Simulation summary

With r2SCAN, we obtain for tetragonal AsB2P in P-4m2 a powder SHG coefficient of 8.07 pm/V, a maximum SHG coefficient d for parallel pump and harmonic polarizations of 11.0 pm/V and a Miller δ of 0.015 pm/V. With r2SCAN, we obtain for hexagonal LaO4P in P6222 a powder SHG coefficient of 0.00 pm/V and a maximum SHG coefficient d for parallel pump and harmonic polarizations of 0.00 pm/V. With r2SCAN, we obtain for SrZnO2 in Pna21 a powder SHG coefficient of 1.60 pm/V, a maximum SHG coefficient d for parallel pump and harmonic polarizations of 2.13 pm/V and a Miller δ of 0.091 pm/V. Calculations on triclinic AlInSe3TeZn in P1 with r2SCAN yield a powder SHG coefficient of 32.5 pm/V, a maximum SHG coefficient d for parallel pump and harmonic polarizations of 53.0 pm/V and a Miller δ of 0.164 pm/V. With r2SCAN, we obtain for orthorhombic B4BaO7 in Pmn21 a powder SHG coefficient of 0.95 pm/V, a maximum SHG coefficient d for parallel pump and harmonic polarizations of 1.87 pm/V and a Miller δ of 0.094 pm/V. Calculations on 2H-MoSeS in P63mc with r2SCAN yield a powder SHG coefficient of 21.5 pm/V, a maximum SHG coefficient d for parallel pump and harmonic polarizations of 47.6 pm/V and a Miller δ of 0.014 pm/V. Calculations on PtSi3As2 in P1 with r2SCAN yield a powder SHG coefficient of 118 pm/V, a maximum SHG coefficient d for parallel pump and harmonic polarizations of 259 pm/V and a Miller δ of 0.021 pm/V. Calculations on monoclinic Al2As3In in Cc with r2SCAN yield a powder SHG coefficient of 39.6 pm/V, a maximum SHG coefficient d for parallel pump and harmonic polarizations of 54.5 pm/V and a Miller δ of 0.072 pm/V. Calculations on tetragonal CuGa5S8 in P-42m with r2SCAN yield a powder SHG coefficient of 13.2 pm/V, a maximum SHG coefficient d for parallel pump and harmonic polarizations of 18.0 pm/V and a Miller δ of 0.097 pm/V. Calculations on tetragonal O3W in P-421m with r2SCAN yield a powder SHG coefficient of 0.37 pm/V, a maximum SHG coefficient d for parallel pump and harmonic polarizations of 0.50 pm/V and a Miller δ of 0.005 pm/V. Calculations on orthorhombic P2S6Ti in Fdd2 with r2SCAN yield a powder SHG coefficient of 30.0 pm/V, a maximum SHG coefficient d for parallel pump and harmonic polarizations of 47.5 pm/V and a Miller δ of 0.256 pm/V. Calculations on orthorhombic MgMoO6Te in P21212 with r2SCAN yield a powder SHG coefficient of 4.04 pm/V, a maximum SHG coefficient d for parallel pump and harmonic polarizations of 5.52 pm/V and a Miller δ of 0.120 pm/V. With r2SCAN, we obtain for ScGeSbO6 in P42nm a powder SHG coefficient of 0.56 pm/V, a maximum SHG coefficient d for parallel pump and harmonic polarizations of 0.68 pm/V and a Miller δ of 0.017 pm/V. Calculations on monoclinic MgTe3Zn2 in Cc with r2SCAN yield a powder SHG coefficient of 28.2 pm/V, a maximum SHG coefficient d for parallel pump and harmonic polarizations of 40.3 pm/V and a Miller δ of 0.151 pm/V. Calculations on orthorhombic O10Sn3Ti2 in Cmm2 with r2SCAN yield a powder SHG coefficient of 0.12 pm/V, a maximum SHG coefficient d for parallel pump and harmonic polarizations of 0.21 pm/V and a Miller δ of 0.002 pm/V. With r2SCAN, we obtain for tetragonal CaO2SSn in P4mm a powder SHG coefficient of 9.74 pm/V, a maximum SHG coefficient d for parallel pump and harmonic polarizations of 14.3 pm/V and a Miller δ of 0.238 pm/V. Calculations on trigonal ordered Mg0.5Zn0.5O in P3m1 with r2SCAN yield a powder SHG coefficient of 2.06 pm/V, a maximum SHG coefficient d for parallel pump and harmonic polarizations of 2.86 pm/V and a Miller δ of 0.107 pm/V. Calculations on tetragonal ordered Mg0.25Cd0.25Zn0.5S in I-42m with r2SCAN yield a powder SHG coefficient of 6.62 pm/V, a maximum SHG coefficient d for parallel pump and harmonic polarizations of 9.05 pm/V and a Miller δ of 0.106 pm/V. With r2SCAN, we obtain for cobaltite (AsCoS) a powder SHG coefficient of 29.5 pm/V, a maximum SHG coefficient d for parallel pump and harmonic polarizations of 55.9 pm/V and a Miller δ of 0.005 pm/V. With r2SCAN, we obtain for GaAlP2S8 in P222 a powder SHG coefficient of 0.55 pm/V, a maximum SHG coefficient d for parallel pump and harmonic polarizations of 0.75 pm/V and a Miller δ of 0.021 pm/V. With r2SCAN, we obtain for Tl2CuAsO4 in P21 a powder SHG coefficient of 4.26 pm/V, a maximum SHG coefficient d for parallel pump and harmonic polarizations of 9.31 pm/V and a Miller δ of 0.079 pm/V. With r2SCAN, we obtain for trigonal La3O14SbSi2Zn3 in P321 a powder SHG coefficient of 1.51 pm/V, a maximum SHG coefficient d for parallel pump and harmonic polarizations of 2.18 pm/V and a Miller δ of 0.087 pm/V. With r2SCAN, we obtain for monoclinic InO9P3 in Cc a powder SHG coefficient of 0.56 pm/V, a maximum SHG coefficient d for parallel pump and harmonic polarizations of 0.81 pm/V and a Miller δ of 0.149 pm/V. With r2SCAN, we obtain for monoclinic BaBi2Ga2O7 in C2 a powder SHG coefficient of 3.28 pm/V, a maximum SHG coefficient d for parallel pump and harmonic polarizations of 4.61 pm/V and a Miller δ of 0.168 pm/V.